DFT results

When gaseous Ge(NMe2)4 is calculated with PBE0-D3(BJ), the dipole moment is 0.01 D, the HOMO energy is -5.77 eV, the theoretical HOMO-LUMO gap is 5.52 eV, the zero-point energy is 865.4 kJ/mol, the standard entropy at 298 K is 573 J/(mol K) and the harmonic wavenumber of the strongest infrared band is 2965 cm-1.
When the reaction SiH4* + Cl* → SiH3* + HCl* on Rh(111) precovered with 6.0 Cl per nm² (1.01 nm² cell) is calculated with r²SCAN+rVV10//rev-vdW-DF2 (remark: the same calculation in rev-vdW-DF2 missed its lab check on clean surfaces' barriers; a bond is so stretched that an adsorbate may be little more than its pieces; an adsorbed state may be short-lived; the slab's lower magnetic state isn't used), the reverse activation barrier from the separately adsorbed products is 0.89 eV.
We ran B2GP-PLYP-D3(BJ)//ωB97X-D3(BJ) on gaseous GeCl(OEt) (name: chloro(ethoxo)germanium) (remark: not checked against measurements) and found that its vertical ionization energy is 10.16 eV, its adiabatic ionization energy is 9.48 eV, its vertical electron affinity is 0.39 eV, its adiabatic electron affinity is 0.76 eV and its anion vertical detachment energy is 1.18 eV.
When an O atom (neighbours Zn at 1.92 Å (which has 4 O), Zn at 1.99 Å (4 O), Zn at 2.01 Å (4 O), In at 2.21 Å (5 O); 2.47 Å from the defect) at interstitial H (charge 0; as H on metal; nearest metals Zn at 1.7 Å, Zn at 1.8 Å, Zn at 2.9 Å, Zn at 3.2 Å and Zn at 3.2 Å) in amorphous indium-zinc oxide (1:5 In:Zn) is calculated with r²SCAN (remark: a learned potential made the glass; this form is never the stable one in HSE06), the net s spin on the atom (in its PAW sphere) is 0.004 electrons and the net p spin on the atom (in its PAW sphere) is 0.085 electrons.
When the reaction [C6H6N]* + Ru(tmm)(CO)3 → [C6H6N]Ru(tmm)(CO)2* + CO (Ru(tmm)(CO)3 = tricarbonyl(trimethylenemethane)ruthenium) at a full inhibitor layer of aniline (bound by aniline → C6H6N* + ½ H2; 4.5 per nm²), less one molecule per cell, on bare TiN(100) surface (1.78 nm² cell) is calculated with optB88-vdW//r²SCAN+rVV10 (remark: not checked against measurements; an unconfirmed saddle), the transition-state energy (relative to the separated reactants) is 1.69 eV and the activation barrier (from the adsorbed state) is 2.26 eV.
We ran rev-vdW-DF2 on the reaction 2 RuH2(PF3)4(g) + Si3H8(g) → Ru2Si3(s) + 8 PF3(g) + 6 H2(g) (remark: this method missed its lab check, putting depositions too far uphill) and found that its electronic reaction energy is 0.49 eV, its reaction free energy with each gas at 1 bar (200 °C) is -7.27 eV, its reaction free energy with each gas at 1 bar (300 °C) is -8.73 eV and its reaction free energy with each gas at 1 bar (400 °C) is -10.17 eV.
We ran rev-vdW-DF2 on Ti(CH3)2Cl2/Al3Ti(110) (Al-terminated) (remark: this method missed its lab check) and found that its formation energy (against Ti(s), CH4(g), HCl(g) and H2(g)) is -3.16 eV.
We ran transition-state theory with Eckart tunneling on r²SCAN-D4//ωB97X-D3(BJ) (ωB97X-V for some structures) on the gas-phase ligand exchange Ru(acac)2(CO)2 + SiH2Cl2 → Ru(acac)Cl(CO)2 + SiH2ClOC(CH3)(CHC(CH3)(O)) (acac: acetylacetonate) (remark: not checked against measurements) and found that its log10 of the rate constant in cm³ molecule⁻¹ s⁻¹ (100 °C, high-pressure limit) is -29.1, its log10 of the rate constant in cm³ molecule⁻¹ s⁻¹ (200 °C, high-pressure limit) is -26.2, its log10 of the rate constant in cm³ molecule⁻¹ s⁻¹ (300 °C, high-pressure limit) is -24.3 and its log10 of the rate constant in cm³ molecule⁻¹ s⁻¹ (400 °C, high-pressure limit) is -23.0.
When the Li_i-C_Si associate in α-quartz SiO2 [P3_221] (charge 0, C1 symmetry, local vibrational mode: the 2nd highest of 3, mainly a stretch of O-C, in a phonon gap) is calculated with PBEsol at r²SCAN's lattice (remark: its lab check passed, but had no case like this), the harmonic wavenumber is 994 cm-1.
When AlMe2Cl adsorbed on bare monoclinic WO3(001) (coverage 0.92 per nm², intact) is calculated with r²SCAN+rVV10 (remark: not checked against measurements; at best metastable, as a reacted form is lower in r2SCAN+rVV10), the adsorption energy (against half a free [AlMe2Cl]2 molecule) is -1.07 eV.
When a surface Co atom (bonded to 9 Co, and to Si and Cl of the adsorbate; 0.2 Å above the adsorbate-free surface's top heavy atom) beside reacted Si(nPr)Cl3 (split into C3H7ClSi (on Co) and 2 × Cl (on Co)) on Co(0001) (clean surface) (coverage 1.19 per nm²) is calculated with RPBE ΔSCF on r²SCAN+rVV10 geometries (remark: its lab check passed, but had no case like this; its calibration, in a metal, may not carry over; other products may be lower; about the mean of a spin-split line), the core-level Co 2p3/2 binding energy (from the Fermi level, calibrated to one measured line) is 778.13 eV.
We ran transition-state theory on ωB97M-V//PBE0-D3(BJ) on the gas-phase reaction SnH3Ph → SnH2 + C6H6 (remark: not checked against measurements) and found that its log10 of the high-pressure rate constant in s⁻¹ (200 °C) is -12.1, its log10 of the high-pressure rate constant in s⁻¹ (300 °C) is -7.7 and its log10 of the high-pressure rate constant in s⁻¹ (400 °C) is -4.6.
We ran r²SCAN on a Zn atom (bonded to 4 O; 2.71 Å from the defect) at an O vacancy holding one H (charge +1; as H on metal; the missing O was bonded to 2 In and 2 Ga; nearest metals Ga at 1.8 Å, Ga at 2.1 Å, In at 2.5 Å, In at 2.5 Å and Zn at 3.2 Å) in amorphous InGaZnO_x (In/Ga/Zn molar ratio 4/2/3) (remark: not checked against measurements; a learned potential made the glass; without the cell's charged background, about 0.2 eV higher per unit of positive charge; with the core hole its sign may differ) and found that its initial-state Zn 1s binding-energy shift (relative to its element's mean in the defect-free film) is 0.33 eV and its initial-state Zn 1s binding-energy shift (relative to the same atom without the defect) is -0.02 eV.
We ran HSE on P occupying a lattice site of Si with additional H near the interface between a film of SiO2 and its Si(001) substrate (3.7 Å into the Si from interface 1) (remark: one site in one model; its depth differs with its charge) and found that its net spin moment (charge state +1) is 1 μB and its largest Hirshfeld spin of one atom, on Si (charge state +1) is 0.48 μB.
We ran ωB97M-V/SMD//B3LYP-D4 on the intermediate in the aqueous cleavage of the Si-O bond of Si(OH)3-OH by HF (1 further explicit water, etchant at 1 mol/L, associative path; at this point: adduct) and found that its Si-O Wiberg bond order (bond to the leaving group) is 0.36, its intrinsic atomic orbital charge on the central Si is 1.94 e, its intrinsic atomic orbital charge on the leaving O is -0.70 e and its Si-F Wiberg bond order (new bond) is 0.52.
When missing oxygen atom in amorphous In-Ga oxide with an In-to-Ga atomic ratio of 1:2 (mean over O sites bonded to 1 In + 2 Ga) is calculated with r²SCAN (remark: a learned potential made the glass; not checked against measurements), the energy relative to the average O site (charge +2) is 0.06 eV.
We ran DFT-LDA on Mg-doped rutile TiO2 with 1 Mg replacing Ti and 1 O vacancy per 8 formula units (lowest arrangement found, (110) film at 0% biaxial strain, space group Cm, the ideal rutile cell's axes a ≤ b) (remark: not checked against measurements; for one orientation of the dopants) and found that its lattice constant a is 4.565 Å, its lattice constant b is 4.565 Å, its lattice constant c is 2.952 Å, its volume per formula unit is 30.76 Å³ and its largest deviation of a cell angle from 90° is 1.5 degrees.
When the reaction NH3(g) → NH2* + H* (dissociative adsorption; NH2 goes to the Si adatom and H to the Si rest atom) at an adatom and the nearest rest atom (bare Si and bare Si) on clean Si(111)-2×2 with adatoms (1.54 nm² cell) is calculated with rev-vdW-DF2//r²SCAN+rVV10 (remark: not checked against measurements; the surface has already gained unpaired spins), the adsorption energy before reaction (negative if bound) is -0.77 eV.
When gaseous Ni(OH)2 (name: dihydroxonickel) is calculated with PBE0-D3(BJ)//ωB97X-D3(BJ) (remark: the singlet is spin-contaminated, so the true gap is probably about twice this), the electronic energy of the singlet relative to the triplet is 0.51 eV.
When the surface reaction HCOO_ads → CO2_ads + H_ads on single-crystal Mo(321) is calculated with RPBE//rev-vdW-DF2 (remark: not checked against measurements), the reaction energy (each species adsorbed separately) is -0.02 eV.
We ran ωB97M-V//r²SCAN+rVV10 on the reaction O-[C3H9Si]* + GaCl3 → O-GaCl2* + [C3H9Si]Cl at a full inhibitor layer of (dimethylamino)trimethylsilane (bound by SiMe3(NMe2) + H* → SiC3H9* + C2H7N; 2.7 per nm²), less one molecule per cell, on amorphous Al2O3 with 7.2 OH per nm² (1.11 nm² cell) (remark: not checked against measurements; one patch of a glass that a learned potential made; the slab has a lower form) and found that its transition-state energy (relative to the separated reactants) is -0.23 eV, its activation barrier (from the adsorbed state) is 1.98 eV, its reaction energy (from the separated reactants to the adsorbed products) is -0.44 eV and its reaction energy (from the separated reactants to the separated products) is -0.14 eV.
We ran HSE06 on r²SCAN geometries on an O atom (bonded to 1 Ga and 3 Zn at 1.87 to 2.13 Å) in amorphous InGaZnO_x (In/Ga/Zn molar ratio 1/1/2) (defect-free, quenched sample 5) (remark: such values missed their lab check; a learned potential made the glass) and found that its quadrupole coupling C_Q of ¹⁷O is 3.59 MHz.
We ran ωB97M-V//ωB97X-D3(BJ) on the gas-phase dissociation GaMe2(O2CH) → GaMe2 + O2CH (remark: not checked against measurements) and found that its bond dissociation energy at 0 K is 5.12 eV.
We ran r²SCAN on an In atom (with a share of the trapped electrons; neighbours O at 2.13, 2.13, 2.27, 2.48 and 2.59 Å; nearest metal Zn at 2.86 Å; 4.5 Å from the defect) at interstitial H (charge -1; as a hydroxyl; nearest metals Zn at 2.4 Å, Ga at 2.5 Å, Ga at 2.6 Å, In at 2.8 Å and Ga at 2.8 Å) in amorphous InGaZnO_x (In/Ga/Zn molar ratio 2/1/2) (remark: not checked against measurements; a learned potential made the glass; the structure isn't a minimum in HSE06; it may ionize in a larger cell; metals trap two of the electrons, and in HSE06 such forms are almost never as stable as charge +1; includes a lasting rearrangement of the glass; without the cell's charged background, about 0.2 eV higher per unit of positive charge; with the core hole its sign may differ) and found that its initial-state In 1s binding-energy shift (relative to its element's mean in the defect-free film) is 0.07 eV and its initial-state In 1s binding-energy shift (relative to the same atom without the defect) is 0.20 eV.